formula & space group & theory & result \\
\hline
CPTiV & P-3m1 & r²SCAN & number of 3p electrons per phosphorus atom in filled states 3.7; phosphorus 3p band centre (filled states only, Fermi level at zero) -4.02 eV \\
NiO7P2Zn & P-1 & r2SCAN+U & number of 3d electrons per zinc atom in filled states 10; mean energy of the filled zinc 3d states measured from the valence band edge -4.44 eV; number of 3d electrons per nickel atom in filled states 8.2; mean energy of the filled nickel 3d states measured from the valence band edge -2.19 eV; number of 3p electrons per phosphorus atom in filled states 1.1; mean energy of the filled phosphorus 3p states measured from the valence band edge -5.69 eV \\
Ca2LaCu2Ge2 & R-3m & r2SCAN+rVV10 & number of 4s electrons per germanium atom in filled states 1.5; germanium 4s band centre (filled states only, Fermi level at zero) -8.41 eV; number of 4p electrons per germanium atom in filled states 3.7; germanium 4p band centre (filled states only, Fermi level at zero) -2.14 eV \\
AsInTeZn & R3m & r2SCAN+rVV10 & number of 3d electrons per zinc atom in filled states 10; mean energy of the filled zinc 3d states measured from the valence band edge -6.93 eV; number of 5s electrons per indium atom in filled states 1.1; mean energy of the filled indium 5s states measured from the valence band edge -5.92 eV; number of 5p electrons per indium atom in filled states 1.7; number of 4s electrons per arsenic atom in filled states 1.6 \\